[r2SCAN meta-GGA] C14 Laves phase Ni2U: highest spin moment in any atom-centred sphere = 1.54 μ_B, energy by which the best altermagnetic configuration is favored over the best non-altermagnetic one = -22 meV per magnetic atom
[HSE06 hybrid DFT] triclinic C8H16Cl2CuHg2N8 (space group P-1): max abs(m) in Cu atomic spheres = 0.69 μ_B
[r²SCAN+U] rhombohedral Cs2UB2O6 (space group R-3m): number of 2p electrons per boron atom in filled states = 1.0, occupied B 2p band center relative to the valence band maximum = -5.94 eV, number of 2p electrons per oxygen atom in filled states = 4.9, occupied O 2p band center relative to the valence band maximum = -4.36 eV
[r2SCAN meta-GGA] orthorhombic Ga3CoMg (space group Pnma): principal component of the electric field gradient at the magnesium site = 1.00 ×10²¹ V/m², (V_xx − V_yy)/V_zz at the Mg site = 0.29, Mg quadrupolar coupling constant C_Q (absolute value) = 4.79 MHz, highest-frequency Mg NQR line = 1.41 MHz, principal component of the electric field gradient at the cobalt site = -1.50 ×10²¹ V/m², (V_xx − V_yy)/V_zz at the Co site = 0.80
[r2SCAN meta-GGA] tetragonal AgPt4Mg5 (space group P4/mmm): density of states at the Fermi level = 0.22 per eV per atom
[r2SCAN meta-GGA] orthorhombic Pt8Mg11Y17 (space group Pmmm): average partial charge on yttrium by Bader partitioning = 1.41 e, average partial charge on magnesium by Bader partitioning = -0.15 e, average partial charge on platinum by Bader partitioning = -2.79 e
[HSE06 hybrid DFT] orthorhombic MgK2CsF5 (space group Immm): calculated electronic band gap = 8.21 eV
[r²SCAN+rVV10] monoclinic FrBr4 (space group P21/c): closest Br–Br contact distance = 2.43 Å, minimum Fr–Br interatomic distance = 3.65 Å
[r2SCAN meta-GGA] hexagonal Ta3B2As (space group P63/mmc): mean imaginary dielectric constant ε₂ due to interband transitions at wavelengths of 800 to 2500 nm = 39
[r2SCAN meta-GGA] tetragonal lead selenate (PbSeO4) (space group I41/a): effective mass of electrons = 0.57 mₑ
[r2SCAN meta-GGA] rhombohedral AuNi3P8 (space group R-3): average partial charge on nickel by Bader partitioning = 0.21 e, average partial charge on gold by Bader partitioning = -0.16 e, average partial charge on phosphorus by Bader partitioning = -0.06 e
[r2SCAN meta-GGA] B2 GaRh (space group Pm-3m): volume-normalized absorption cross section of a small nanosphere in water (400–700 nm) = 15 μm²/μm³, volume-normalized absorption cross section of a small nanosphere in water (700–1350 nm) = 7.7 μm²/μm³
[r2SCAN meta-GGA] monoclinic PdNiLa3 (space group C2/m): number of 4d electrons per palladium atom in filled states = 9.2, barycentre of the filled part of the Pd 4d band referenced to the Fermi energy = -3.35 eV
[r²SCAN+U] triclinic NiV2P3O12 (space group P-1): mean atoms-in-molecules (AIM) basin volume for Ni = 10.3 Å³, mean atoms-in-molecules (AIM) basin volume for V = 7.3 Å³, mean atoms-in-molecules (AIM) basin volume for P = 2.8 Å³, mean atoms-in-molecules (AIM) basin volume for O = 14.8 Å³
[r2SCAN meta-GGA] monoclinic MoHfSb4 (space group Cm): resistivity × MFP, worst axis = 947 ×10⁻¹⁶ Ω m²
[HSE06 hybrid DFT] Ba2SiP4 (space group Pnma): calculated electronic band gap = 1.80 eV
[r2SCAN meta-GGA] trigonal ZnCuSr2O2Se2 (space group P3m1): bulk modulus B = 62 GPa
[r2SCAN meta-GGA] monoclinic CuAgSe4 (space group P2/c): orbital-resolved DOS at E_F for Ag 4d (eV⁻¹ per Ag atom) = 0.031, orbital-resolved DOS at E_F for Cu 3d (eV⁻¹ per Cu atom) = 0.086, orbital-resolved DOS at E_F for Se 4p (eV⁻¹ per Se atom) = 0.11
[HSE06 hybrid DFT] BaLa2Co3O9 (space group P-3): max abs(m) in Co atomic spheres = 1.93 μ_B, max abs(m) in O atomic spheres = 0.14 μ_B
[r2SCAN meta-GGA] orthorhombic ZnPtRhCa2 (space group Imm2): C11 = 141 GPa, C12 = 47.5 GPa, C13 = 89.9 GPa, C22 = 120 GPa, C23 = 44.2 GPa, C33 = 158 GPa
[r2SCAN meta-GGA] CsPtWO6 (space group Imma): principal component of the electric field gradient at the cesium site = -0.77 ×10²¹ V/m², (V_xx − V_yy)/V_zz at the Cs site = 0.85, Cs quadrupolar coupling constant C_Q (absolute value) = 0.064 MHz, highest-frequency Cs NQR line = 0.013 MHz, principal component of the electric field gradient at the tungsten site = 16.7 ×10²¹ V/m², (V_xx − V_yy)/V_zz at the W site = 0.82
[r2SCAN meta-GGA] tetragonal Ga2Ta2Y (space group I4/mmm): density of states at the Fermi level = 0.66 per eV per atom
[r2SCAN meta-GGA] orthorhombic SnIr2La4 (space group Cmcm): unscreened Drude plasma energy = 2.00 eV, smallest principal Drude plasma energy ħω_p = 1.62 eV, position of the lowest plasmon resonance = 11.74 eV, solar absorptance at zero transmittance = 48 %, visible transmittance T_vis at a film thickness of 10 nm = 26 %, hyperbolic bandwidth = 0.00 eV
[r²SCAN+rVV10] C8H15NO2 (space group P-1): number of 2p electrons per nitrogen atom in filled states = 4.0, occupied N 2p band center relative to the valence band maximum = -6.74 eV
[r2SCAN meta-GGA] orthorhombic Ga5IrTi6 (space group Immm), 193Ir Mössbauer effect: δ(Ir) relative to metallic Ir = 1.26 mm/s
[r2SCAN meta-GGA] monoclinic Sn2P5O15 (space group Pc): magnetization M = 0.00 μB/atom
[r2SCAN meta-GGA] CaZrRh (space group P4/nmm): reflectivity at 450 nm = 40 %, reflectivity at 550 nm = 37 %, reflectivity at 633 nm = 50 %, reflectivity at 650 nm = 53 %
[r2SCAN meta-GGA] CaIrVO6 (space group C2/c): C44 = 41.2 GPa, C55 = 53.4 GPa, C66 = 68.8 GPa, C15 = -25.9 GPa, C25 = 8.2 GPa, C35 = 6.3 GPa
[r2SCAN meta-GGA] Ti2IrB2 (space group P4/mbm): closest B–B contact distance = 1.82 Å, minimum Ir–B interatomic distance = 2.31 Å, minimum Ti–B interatomic distance = 2.38 Å
[r2SCAN meta-GGA] orthorhombic In3Sr2 (space group Cmce): interband part of Im ε(ω) at a photon energy of 3 eV = 8.4, interband part of Im ε(ω) at a photon energy of 5 eV = 4.1
[r2SCAN meta-GGA] orthorhombic CuAgS2 (space group Pmmm): resistivity × MFP, worst axis = 28.1 ×10⁻¹⁶ Ω m²
[r²SCAN+rVV10] monoclinic CuCsTe (space group C2/m): formation energy relative to the convex hull = 0.0 meV atom⁻¹, E_coh = 3.21 eV per atom, D_calc = 5.25 g cm⁻³, formation energy E_f calculated with spin–orbit coupling (SOC) = -0.732 eV per atom